DFT results

Calculations on bis(cyclopentadienyl)cobalt adsorbed on a full inhibitor layer of (dimethylamino)trimethylsilane (bound by SiMe3(NMe2) → SiC5H14N* + ½ H2; 2.0 per nm²), less one molecule per cell, on bare Co(0001) (1.47 nm² cell) with r2SCAN+rVV10 (remark: not checked against measurements) yield a molecular ΔE_ads (negative for binding) of -1.14 eV. With ωB97M-V//ωB97X-D3(BJ), we obtain for the gas-phase dissociative ionization e⁻ + RuFCl2 → RuCl2 + F⁺ + 2 e⁻ (remark: not checked against measurements) a thermochemical threshold E_th(0 K) of 20.68 eV. With rev-vdW-DF2, we obtain for SbH3 on the bare copper (111) surface (intact molecule, surface coverage 1.14 nm^-2) (remark: at best metastable, as a reacted form is lower in r2SCAN+rVV10) a shortest bond from adsorbate Sb to surface Cu of 2.55 angstrom. With LC-ωPBE-D3(BJ)/SMD//B3LYP-D4 with no outer waters, we obtain for the aqueous conversion of [Cd(NH2OH)2(H2O)5]²⁺ (distorted pentagonal bipyramidal, singlet, ligand bound by 1 O on N and 1 amine N, protonated at O on N and amine N) to [Cd(NH2OH)2(H2O)4]²⁺ (octahedral, singlet, ligand bound by 2 amine N, protonated at O on N ×2) (balanced by liquid water; ligand, in any protonation state: hydroxylamine) (remark: not checked against measurements) a standard free energy change ΔG° at 25 °C of -10.0 kJ/mol. With scalar-relativistic LDA, we obtain for the Tl–Tl pair (neutral atoms, isolated) (pair energy minus the sum of the isolated-atom energies, lowest state found) (remark: not checked against measurements; lacks spin-orbit coupling, which matters here) an E_int at R = 1.2 Å of 173.1 eV, an E_int at R = 1.3 Å of 113.5 eV, an E_int at R = 1.4 Å of 73.63 eV, an E_int at R = 1.5 Å of 47.54 eV, an E_int at R = 1.6 Å of 30.50 eV and an E_int at R = 1.8 Å of 11.97 eV. Calculations on Ru [P63/mmc] (under a constant hydrostatic tension of 2 GPa, in shear on (0001) along [1-100], other stresses relaxed, stress and strain counted from the hydrostatic state) with r2SCAN yield a length of the most stretched Ru–Ru bond at 0% shear strain of 2.646 angstrom, a length of the most stretched Ru–Ru bond at 1.4% shear strain of 2.664 angstrom, a length of the most stretched Ru–Ru bond at 3.5% shear strain of 2.695 angstrom, a length of the most stretched Ru–Ru bond at 7% shear strain of 2.754 angstrom, a length of the most stretched Ru–Ru bond at 10.5% shear strain of 2.833 angstrom and a length of the most stretched Ru–Ru bond at 12.2% shear strain of 2.884 angstrom. Calculations on TiF4 on N/Ti-terminated TiN(100) with rev-vdW-DF2 yield a change in zero-point energy upon adsorption of 0.02 eV, a net Bader charge of the adsorbate of -0.90 e, a change in work function due to adsorption of one adsorbate per 1.07 nm² of 0.70 eV and a highest harmonic wavenumber of the adsorbate of 517 cm^-1. With scalar-relativistic r2SCAN, we obtain for a neutral Na atom interacting with a neutral Kr atom in vacuum (lowest-energy electronic state found) a HOMO eigenvalue at an interatomic distance of 0.5 Å of -2.60 eV, a HOMO eigenvalue at an interatomic distance of 0.6 Å of -1.57 eV, a HOMO eigenvalue at an interatomic distance of 0.7 Å of -2.21 eV, a HOMO eigenvalue at an interatomic distance of 0.8 Å of -2.43 eV, a HOMO eigenvalue at an interatomic distance of 0.9 Å of -2.52 eV and a HOMO eigenvalue at an interatomic distance of 1 Å of -2.58 eV. With PBEsol, we obtain for a (001)-oriented anatase TiO2/HfO2 superlattice (3 and 1 cation planes in turn, stress-free, space group C2, the ideal anatase cell's axes a ≤ b, single domain at 0 K and fixed strain) (remark: the same calculation in r2SCAN+rVV10 missed its lab check; functionals disagree on whether it's polar; the cell is polar, so this may be a frozen ferroelectric's response) a mean zero-frequency dielectric permittivity ε(0) of 52.9, a static permittivity ε_⊥ perpendicular to the layers of 23.6, a static dielectric constant along a of 67.5, a b-axis static dielectric constant of 67.5 and a static permittivity ε_c of 23.6. Calculations on the reaction [C4H8O]* + Ru(PhEt)(Et-chd) → [C4H8O]Ru(PhEt)* + Et-chd (Ru(PhEt)(Et-chd) = (1-ethyl-1,4-cyclohexadiene)(ethylbenzene)ruthenium) at a full inhibitor layer of butanal (bound by butanal → C4H8O*; 0.9 per nm²) on amorphous Si3N4 with 4.3 NH2 and 4.3 NH per nm² (1.16 nm² cell, gas at 10 Pa) with transition-state theory on r2SCAN+rVV10 (remark: not checked against measurements; a spectator ligand has slipped on or left its metal; from a constrained structure, not a true saddle; its edge-sharing tetrahedra may be unusually reactive; one patch of a glass that a learned potential made; the constraint may raise the top; the slab has a lower form; with estimated vibrations) yield a base-10 logarithm of the Arrhenius A factor for reaction from the adsorbed precursor state in s⁻¹ at 250 °C of 15.5 and a log10 of the first-order rate constant for reaction of the adsorbed species, in s⁻¹, at 250 °C of -20.5. With binary-encounter-Bethe (BEB) theory on Hartree-Fock orbitals with an ωB97M-V threshold, we obtain for gaseous RuMe3 (name: trimethylruthenium) (remark: not checked against measurements; Hartree-Fock's electronic state may differ from DFT's) a σ_ion (total, electron impact, 8 eV) of 0.0583 Å², a σ_ion (total, electron impact, 10 eV) of 0.327 Å², a σ_ion (total, electron impact, 12 eV) of 0.945 Å², a σ_ion (total, electron impact, 15 eV) of 2.52 Å², a σ_ion (total, electron impact, 20 eV) of 6.06 Å² and a σ_ion (total, electron impact, 30 eV) of 10.7 Å². With DD-PBE0, we obtain for interstitial oxygen in low-density amorphous InGaZnO4 (4.75 g/cm³) (site with a peroxo group for q = 0, binding Ga (1.89 Å) and In (2.15 Å) through one O, Zn (2.05 Å) and In (2.22 Å) through the other) (remark: a learned potential made the glass; not checked against measurements, and a related check on crystals missed; a single hole may be bound too weakly; one site in one model; includes a lasting rearrangement of the glass; a lower form of another sort isn't counted) an effective correlation energy U of -1.19 eV. Calculations on the gas-phase reaction ZnMe(SiH3) → Zn(SiH3) + Me with ωB97M(2)//PBE0-D3(BJ) (remark: the same calculation in ωB97M-V missed its lab check) yield a bond dissociation energy at 298 K (as an enthalpy) of 304.0 kJ/mol. With ωB97M-V//ωB97X-D3(BJ), we obtain for the gas-phase dissociation MoH3⁻ → MoH2 + H⁻ (remark: not checked against measurements) a reaction energy for dissociation at 0 K of 2.85 eV. With r2SCAN+rVV10, we obtain for a freestanding (101)-oriented ZrO2 thin film 8 cation layers thick, cut from the ferroelectric orthorhombic Pca2_1 phase (c as the polar axis, uptake of 1 H2O per surface in a 37 Å² cell) (remark: not checked against measurements; it may have no barrier to the lower form; sensitive to the arrangement of H; only metastable; the k-mesh can miss a band edge) an electron affinity of the P+ face measured from the bulk E_C of 1.68 eV and a depth of the bulk conduction band minimum below the vacuum level of the negative polar face of 3.70 eV. Calculations on the gas-phase reaction Zr(MeCp)(OH)3 → Zr(MeCp)(OH)2 + OH with ωB97M-V//PBE0-D3(BJ) (remark: not checked against measurements) yield a bond dissociation energy at 298 K (as an enthalpy) of 491.8 kJ/mol, a reaction Gibbs energy, Δ_rG, at T = 298 K and p = 1 bar of 445 kJ/mol, a reaction Gibbs energy, Δ_rG, at T = 500 K and p = 1 bar of 414 kJ/mol and a reaction Gibbs energy, Δ_rG, at T = 700 K and p = 1 bar of 384 kJ/mol. Calculations on (0001)-oriented wurtzite AlN between shorted (110)-oriented silver electrodes (film thickness 8 cation planes, face-centered cubic silver strained in-plane to match the film, atomically sharp interfaces, single-domain state) with r2SCAN+rVV10 (remark: not checked against measurements) yield a mean out-of-plane polar shift between the cation and anion sublattices in the bulk of 0.59 angstrom. With PBE0-D3(BJ), we obtain for gaseous Cu(hfac)(PF3) (hfac: hexafluoroacetylacetonato) a distance from the central Cu to the ligand O atom of 1.942 angstrom, a distance from the central Cu to the ligand P atom of 2.077 angstrom, an intrinsic atomic orbital partial charge on the central copper of 0.69 e and a q_Bader(Cu), central atom of 0.65 e. With r2SCAN, we obtain for an O atom (bonded to 2 In and 1 Zn; to 3 In and 1 Zn without the defect; 2.22 Å from the defect) at an O vacancy (charge +2; the missing O was bonded to 4 In; nearest metals In at 2.1 Å, In at 2.5 Å, In at 2.6 Å, In at 2.7 Å and Zn at 3.6 Å) in non-crystalline In–Ga–Zn oxide with [In]:[Ga]:[Zn] = 2:1:1 (remark: not checked against measurements; a learned potential made the glass; without the cell's charged background, about 0.2 eV higher per unit of positive charge; with the core hole its sign may differ) an initial-state O 1s core-level shift (CLS) from the mean O binding energy in the defect-free film of 0.07 eV and an O 1s binding energy shift without final-state effects, relative to the same atom in the absence of the defect of 0.24 eV. With transition-state theory with Eckart tunneling on r2SCAN-D4//ωB97X-D3(BJ), we obtain for the gas-phase reaction HfCpCl3 + Si(CH3)(OSiH3)3 → Hf(CH3)Cl3 + Si(OSiH3)3(cyclo[CHCHCHCHCH]) (second reactant: a molecular model of a methyl; surface modeled: a low-k organosilicate) (remark: not checked against measurements; another of the model's groups binds in the highest saddle, which may lie too low; part of the path wasn't followed, so the barrier may be higher) a log₁₀[k_∞(100 °C)/(cm³ molec⁻¹ s⁻¹)] of -50.1, a log₁₀[k_∞(200 °C)/(cm³ molec⁻¹ s⁻¹)] of -43.3, a log₁₀[k_∞(300 °C)/(cm³ molec⁻¹ s⁻¹)] of -38.7 and a log₁₀[k_∞(400 °C)/(cm³ molec⁻¹ s⁻¹)] of -35.5. With r2SCAN, we obtain for an interstitial Au solute atom in amorphous Si:H with c_H = 10 at.% (electron chemical potential at midgap) (remark: not checked against measurements; a learned potential made the glass; no lower charge was tried) an equilibrium charge state of -1 e. With detailed balance with unit sticking on RPBE//rev-vdW-DF2, we obtain for TaI4 adsorbed on N-terminated ε-TaN(10-11) (remark: the same calculation in rev-vdW-DF2 missed its lab check on binding energies; some starts fell apart, so it may be short-lived) a log10 of the desorption rate constant in s⁻¹ at 200 °C of -16.8, a log10 of the desorption rate constant in s⁻¹ at 300 °C of -10.7 and a log10 of the desorption rate constant in s⁻¹ at 400 °C of -6.5. With transition-state theory on rev-vdW-DF2//r2SCAN+rVV10, we obtain for the reaction B2H6 → B2H5* + H* on (2×1)-reconstructed Si0.5Ge0.5(100) with each dimer atom capped by one Cl (lateral cell area 1.22 nm², under 10 Pa of gas) (remark: this method missed its lab check on sticking probabilities; a lower path may exist; one random arrangement of the alloy; with estimated vibrations) a log10 of the first-order rate constant for reaction of the adsorbed species, in s⁻¹, at 250 °C of -6.0. Calculations on the reaction Co(acac)3(g) + SiH4(g) → CoSi(s) + 9/4 CH3CHCHC(CH3)O(g) + 15/4 CO(g) + 7/2 H2(g) (acac: acetylacetonate) with ωB97M(2) with measured sublimation enthalpies and rev-vdW-DF2's formation energy of the solid (remark: the same calculation in ωB97M-V missed its lab check) yield a Δ_rH(298 K) of 3.58 eV.